| Crystal | Space group | Functional | Result |
|---|---|---|---|
| K$_2$FeMo$_2$O$_8$·2H$_2$O | P$\bar{1}$ | r2SCAN+U | principal EFG component V$_{zz}$ at the K site 1.79 ×10²¹ V/m²; K quadrupolar asymmetry parameter η$_Q$ 0.84; magnitude of the K quadrupole coupling constant 2.61 MHz; highest K NQR frequency 1.45 MHz; principal EFG component V$_{zz}$ at the Fe site 18.2 ×10²¹ V/m²; Fe quadrupolar asymmetry parameter η$_Q$ 0.03 |
| Al$_2$NbHf$_3$ | P$\bar{3}$m1 | r2SCAN | principal EFG component V$_{zz}$ at the Nb site 4.21 ×10²¹ V/m²; Nb quadrupolar asymmetry parameter η$_Q$ 0.00; magnitude of the Nb quadrupole coupling constant 32.6 MHz; highest Nb NQR frequency 5.43 MHz; principal EFG component V$_{zz}$ at the Al site 0.53 ×10²¹ V/m²; Al quadrupolar asymmetry parameter η$_Q$ 0.00 |
| In$_5$HfSc$_4$ | P4/mmm | r2SCAN | principal EFG component V$_{zz}$ at the Hf site 14.8 ×10²¹ V/m²; Hf quadrupolar asymmetry parameter η$_Q$ 0.00; magnitude of the Hf quadrupole coupling constant 1208 MHz; highest Hf NQR frequency 259 MHz |
| NpTlCsSe$_3$ | P2$_1$/m | r2SCAN+rVV10 | principal EFG component V$_{zz}$ at the Cs site -12.0 ×10²¹ V/m²; Cs quadrupolar asymmetry parameter η$_Q$ 0.02; magnitude of the Cs quadrupole coupling constant 0.994 MHz; highest Cs NQR frequency 0.213 MHz; principal EFG component V$_{zz}$ at the Tl site -7.86 ×10²¹ V/m²; Tl quadrupolar asymmetry parameter η$_Q$ 0.24 |
| Hf5Co2 | C2/c | r2SCAN | principal EFG component V$_{zz}$ at the Co site 5.35 ×10²¹ V/m²; Co quadrupolar asymmetry parameter η$_Q$ 0.75; magnitude of the Co quadrupole coupling constant 54.4 MHz; highest Co NQR frequency 11.0 MHz |
| C$_6$H$_7$CdI$_2$NO | P$\bar{1}$ | r2SCAN+rVV10 | principal EFG component V$_{zz}$ at the O site 26.2 ×10²¹ V/m²; O quadrupolar asymmetry parameter η$_Q$ 0.42; magnitude of the O quadrupole coupling constant 16.2 MHz; highest O NQR frequency 4.71 MHz |
| Ba2Pt4Ga3Al | P-4m2 | r2SCAN | principal EFG component V$_{zz}$ at the Ba site -1.20 ×10²¹ V/m²; Ba quadrupolar asymmetry parameter η$_Q$ 0.04; magnitude of the Ba quadrupole coupling constant 6.86 MHz; highest Ba NQR frequency 3.43 MHz; principal EFG component V$_{zz}$ at the Al site -0.28 ×10²¹ V/m²; Al quadrupolar asymmetry parameter η$_Q$ 0.00 |
| SnZnPdRu | Pmmm | r2SCAN | principal EFG component V$_{zz}$ at the Sn site -12.6 ×10²¹ V/m²; Sn quadrupolar asymmetry parameter η$_Q$ 0.61 |
| Cu$_2$SrK$_2$Cl$_6$ | C2/m | r2SCAN+rVV10 | principal EFG component V$_{zz}$ at the K site -0.73 ×10²¹ V/m²; K quadrupolar asymmetry parameter η$_Q$ 0.54; magnitude of the K quadrupole coupling constant 1.07 MHz; highest K NQR frequency 0.560 MHz; principal EFG component V$_{zz}$ at the Sr site -3.21 ×10²¹ V/m²; Sr quadrupolar asymmetry parameter η$_Q$ 0.24 |
| Ag$_4$Pt$_5$ | I4/mmm | r2SCAN | principal EFG component V$_{zz}$ at the Ag site -1.98 ×10²¹ V/m²; Ag quadrupolar asymmetry parameter η$_Q$ 0.68 |
| Au$_3$Pt$_2$La$_2$ | C2/m | r2SCAN | principal EFG component V$_{zz}$ at the La site 6.85 ×10²¹ V/m²; La quadrupolar asymmetry parameter η$_Q$ 0.70; magnitude of the La quadrupole coupling constant 34.1 MHz; highest La NQR frequency 6.93 MHz |
| YLaCl$_6$ | R$\bar{3}$ | r2SCAN+rVV10 | principal EFG component V$_{zz}$ at the La site -0.99 ×10²¹ V/m²; La quadrupolar asymmetry parameter η$_Q$ 0.00; magnitude of the La quadrupole coupling constant 4.94 MHz; highest La NQR frequency 1.06 MHz; principal EFG component V$_{zz}$ at the Y site -0.42 ×10²¹ V/m²; Y quadrupolar asymmetry parameter η$_Q$ 0.00 |
| ordered CuIn$_{0.5}$Al$_{1.5}$ | P$\bar{4}$m2 | r2SCAN | principal EFG component V$_{zz}$ at the Cu site 0.28 ×10²¹ V/m²; Cu quadrupolar asymmetry parameter η$_Q$ 0.81; magnitude of the Cu quadrupole coupling constant 1.51 MHz; highest Cu NQR frequency 0.835 MHz; principal EFG component V$_{zz}$ at the In site -0.80 ×10²¹ V/m²; In quadrupolar asymmetry parameter η$_Q$ 0.00 |
| MgCa$_2$Cl$_6$ | C2/m | r2SCAN+rVV10 | principal EFG component V$_{zz}$ at the Ca site 1.41 ×10²¹ V/m²; Ca quadrupolar asymmetry parameter η$_Q$ 0.48; magnitude of the Ca quadrupole coupling constant 1.39 MHz; highest Ca NQR frequency 0.291 MHz; principal EFG component V$_{zz}$ at the Mg site 0.72 ×10²¹ V/m²; Mg quadrupolar asymmetry parameter η$_Q$ 0.88 |
| CrRuO4 | I41md | r2SCAN+U | principal EFG component V$_{zz}$ at the Cr site 1.17 ×10²¹ V/m²; Cr quadrupolar asymmetry parameter η$_Q$ 0.25; magnitude of the Cr quadrupole coupling constant 4.23 MHz; highest Cr NQR frequency 2.13 MHz; principal EFG component V$_{zz}$ at the Ru site 2.98 ×10²¹ V/m²; Ru quadrupolar asymmetry parameter η$_Q$ 0.32 |
| Y2Ag3MgSe6 | C2/m | r2SCAN | principal EFG component V$_{zz}$ at the Y site 2.25 ×10²¹ V/m²; Y quadrupolar asymmetry parameter η$_Q$ 0.27; principal EFG component V$_{zz}$ at the Mg site -1.26 ×10²¹ V/m²; Mg quadrupolar asymmetry parameter η$_Q$ 0.19; magnitude of the Mg quadrupole coupling constant 6.04 MHz; highest Mg NQR frequency 1.80 MHz |